Computed values

We ran DFT-HSE06 on substitutional Cr on the Pt site (CrPt) (4-fold site) in diplatinum silicide (Pt2Si) (space group P31m) (site fraction 1/18) (remark: doubtful: it includes the strain energy of another functional's geometry) and found that its ΔE_sub is 1.15 eV. We ran DFT-HSE06 on substitutional Co on the Ga site (CoGa) in GaMg2SbN4 (space group Pmn21) (site fraction 1/4) (remark: doubtful: it includes the strain energy of another functional's geometry) and found that its ΔE_sub is 1.79 eV. We ran DFT-HSE06 on Mg substituting for Au in K2AuSb (space group Cmcm) (1 in 8) (remark: doubtful: it includes the strain energy of another functional's geometry) and found that its ΔE_sub is 0.99 eV. We ran DFT-r2SCAN on substitutional Cu on the Pd site (CuPd) in Pd2HfMg (space group P63/mmc) (site fraction 1/16) and found that its ΔE_sub is 1.09 eV. When substitutional Pd on the Rh site (PdRh) (site 1 of 3) in Rh2MoZr3 (space group P-3m1) (site fraction 1/12) is calculated with TM (remark: doubtful: it includes the strain energy of another functional's geometry), the ΔE_sub is 0.54 eV. We ran DFT-HSE06 on substitutional Ni on the Rh site (NiRh) (site 1 of 3) in Rh4LaSr2Sb3 (space group C222) (site fraction 1/12) and found that its ΔE_sub is 0.65 eV. When substitutional K on the Sr site (KSr) in Pd6SrSb4 (space group P-6m2) (site fraction 1/6) is calculated with DFT-r2SCAN (remark: doubtful: it includes the strain energy of another functional's geometry), the ΔE_sub is 1.54 eV. We ran DFT-r2SCAN on substitutional Ge on the Si site (GeSi) in chalcopyrite magnesium silicon arsenide (site fraction 1/16) and found that its ΔE_sub is 0.26 eV. When substitutional In on the Sn site (InSn) in SnTiS4 (space group Pnc2) (site fraction 1/4) is calculated with DFT-PBEsol, the ΔE_sub is 0.18 eV. We ran DFT-r2SCAN on Se substituting for O (site 2 of 2) in KSrNb2O6 (space group Cmmm) (1 in 18) and found that its ΔE_sub is 5.68 eV. We ran DFT-HSE06 on substitutional W on the Y site (WY) in AlB2-type yttrium diboride (site fraction 1/18) (remark: doubtful: it includes the strain energy of another functional's geometry) and found that its ΔE_sub is 0.53 eV. We ran DFT-r2SCAN on Zr substituting for Hf in ScHf2Co4Si4 (space group C2/m) (1 in 6) and found that its ΔE_sub is 0.00 eV. We ran GAM on substitutional Mo on the Pd site (MoPd) in Pd2B (space group Pnnm) (site fraction 1/16) (remark: doubtful: it includes the strain energy of another functional's geometry) and found that its ΔE_sub is 1.79 eV. When Ga substituting for Sn in NiAs-type SnCu (space group P63/mmc) (1 in 16) is calculated with DFT-PBEsol, the ΔE_sub is 0.12 eV. When substitutional Pt on the Co site (PtCo) in Al9Co2Sr (space group P6/mmm) (site fraction 1/4) is calculated with PET-OMat-S (machine-learned potential), the ΔE_sub is -0.70 eV. We ran DFT-r2SCAN on V substituting for Mn (site 1 of 2) in YScMn2CSi2 (space group Cm) (1 in 8) and found that its ΔE_sub is -0.17 eV. We ran DFT-HSE06 on substitutional Si on the In site (SiIn) in InKRb2F6 (space group I4/m) (site fraction 1/4) (remark: doubtful: it includes the strain energy of another functional's geometry) and found that its ΔE_sub is -0.37 eV. When substitutional Ta on the vanadium site (Ta_V) (site 4 of 5) in AuV12Si3 (space group Pmmm) (site fraction 1/24) is calculated with MACE-MPA-0 (machine-learned potential), the ΔE_sub is 0.21 eV. When In substituting for Hf in HfSn3S7Te (space group P3m1) (1 in 4) is calculated with PET-MAD-S 1.6 (machine-learned potential) (remark: doubtful: it includes the strain energy of another functional's geometry), the ΔE_sub is 4.53 eV. We ran PBEsol+D3(BJ) on substitutional Ba on the Cs site (BaCs) (site 2 of 2) in Cs2GeSe4 (space group C2/m) (site fraction 1/12) (remark: doubtful: it includes the strain energy of another functional's geometry) and found that its ΔE_sub is -0.88 eV. We ran PET-MAD-S 1.6+D3(BJ) (machine-learned potential) on Ge substituting for Sn in Cu2HgSnSSe3 (space group Cm) (1 in 4) and found that its ΔE_sub is 0.29 eV. We ran DFT-r2SCAN on substitutional Bi on the Si site (BiSi) in Ti3SiO8 (space group P2/m) (site fraction 1/4) and found that its ΔE_sub is 6.13 eV. We ran DFT-r2SCAN on substitutional Ca on the Sr site (CaSr) (site 2 of 2) in CuSr2Si (space group R3m) (site fraction 1/26) and found that its ΔE_sub is -0.06 eV. When substitutional In on the Au site (InAu) in Sn4AuNi2 (space group R-3m) (site fraction 1/4) is calculated with DFT-HSE06 (remark: doubtful), the ΔE_sub is 0.54 eV. We ran r2SCAN+rVV10 on Mg substituting for Li (4-fold site) in K2Li3I5 (space group C2/m) (1 in 9) and found that its ΔE_sub is 2.56 eV. We ran DFT-HSE06 on substitutional Cd on the Tl site (CdTl) (12-fold site) in Tl3AgTe2 (space group P21/c) (site fraction 1/12) and found that its ΔE_sub is 0.86 eV. When substitutional In on the Mg site (InMg) in ZnAg2Sc4Mg (space group R-3m) (site fraction 1/4) is calculated with MS-PBEl (remark: doubtful: it includes the strain energy of another functional's geometry), the ΔE_sub is -1.08 eV. We ran AM05 on substitutional Ru on the Co site (RuCo) in AlCo2Si2 (space group P-3m1) (site fraction 1/12) (remark: doubtful: it includes the strain energy of another functional's geometry) and found that its ΔE_sub is 0.70 eV. When substitutional Fe on the Ir site (FeIr) in IrSr3LiO6 (space group R-3c) (site fraction 1/4) is calculated with r2SCAN+rVV10, the ΔE_sub is -1.58 eV. We ran DFT-HSE06 on substitutional P on the In site (PIn) in thortveitite-type indium digermanate (site fraction 1/6) and found that its ΔE_sub is 2.53 eV. When In substituting for Si in La2Ni2GeSi (space group P4mm) (1 in 4) is calculated with optB88-vdW (remark: doubtful: it includes the strain energy of another functional's geometry), the ΔE_sub is 0.72 eV. When substitutional Zn on the Pd site (ZnPd) (4-fold site) in Al2Pd3Y (space group P63/mmc) (site fraction 1/24) is calculated with mBEEF (remark: doubtful: it includes the strain energy of another functional's geometry), the ΔE_sub is 1.60 eV.